formula & symmetry & theory & remark & result \\
\hline
Zn-doped GaSb (10^19.3 cm⁻³) grown at 600 °C with an anion share of 0.5 & - & r2SCAN & - & log₁₀ of the hole density in cm⁻³ 19.31; acceptor binding energy 0.0106 eV; μ − μ_sat -0.695 eV \\
Ge3 Np1 & No. 123 & r²SCAN & - & largest local moment 3.36 Bohr magnetons; magnetic polarization J 0.00 T; spin polarization ratio at the Fermi energy (absolute value) 0.0 %; energy by which FM order is favored over the best competing order -170.5 meV per magnetic atom \\
(Mg, In)-codoped AlN (10^15.7 and 10^19 cm⁻³, respectively) grown at 1100 °C with anion share 1 under a hydrogen partial pressure of 10^0 bar and post-annealed at 850 °C & - & HSE (33% exact exchange) & hydrogen from H2 or its compound with the anion, whichever gives it the lower chemical potential & acceptor binding energy 0.908 eV \\
Ac3 Ba1 (110) surface & No. 221 & PBE & - & E_vac − EF 2.80 eV \\
Ni1 Rh2 Te4 & No. 12 & r²SCAN & - & mass density 8.48 g cm⁻³; signed distance to the hull of all other phases (positive above) 55 meV atom⁻¹; crystal binding energy relative to isolated atoms 3.88 eV per atom; DOS at EF 0.31 per eV per atom \\
Ac3 In1 N1 & No. 221 & r2SCAN+rVV10 & - & E_form -0.89 eV per atom \\
Cu3 Ni2 Y1 (101̄0) surface & No. 191 & learned potential, on a structure that it relaxed and DFT didn't & - & C adsorption energy from a machine-learned potential (structure relaxed with the same potential) 2.29 eV; O adsorption energy from a machine-learned potential (structure relaxed with the same potential) -2.24 eV; MLIP adsorption energy difference (C minus O) at MLIP-optimized geometries 4.53 eV \\
Hf6 N12 Ti5 & No. 166 & r²SCAN & - & total magnetic moment per atom 0.00 μB/atom \\